ScPd7P2 (I4/mmm); DFT-r2SCAN; main component V_zz of the EFG tensor at Sc -0.12 ×10²¹ V/m²; (V_xx − V_yy)/V_zz at the Sc site 0.00; size of the Sc NMR quadrupolar coupling C_Q 0.663 MHz; highest Sc NQR frequency 0.142 MHz; main component V_zz of the EFG tensor at P 1.00 ×10²¹ V/m²; (V_xx − V_yy)/V_zz at the P site 0.00
Pd5AgS (P4/mmm); DFT-r2SCAN; main component V_zz of the EFG tensor at S 0.24 ×10²¹ V/m²; (V_xx − V_yy)/V_zz at the S site 0.00; size of the S NMR quadrupolar coupling C_Q 0.410 MHz; highest S NQR frequency 0.205 MHz
FeGeAsO (Pmc21); DFT-r2SCAN; main component V_zz of the EFG tensor at As -14.0 ×10²¹ V/m²; (V_xx − V_yy)/V_zz at the As site 0.73; size of the As NMR quadrupolar coupling C_Q 106 MHz; highest As NQR frequency 57.3 MHz; main component V_zz of the EFG tensor at O 5.95 ×10²¹ V/m²; (V_xx − V_yy)/V_zz at the O site 0.16
La2Y3N4 (C2/m); DFT-r2SCAN; main component V_zz of the EFG tensor at La -12.4 ×10²¹ V/m²; (V_xx − V_yy)/V_zz at the La site 0.16; size of the La NMR quadrupolar coupling C_Q 61.8 MHz; highest La NQR frequency 13.2 MHz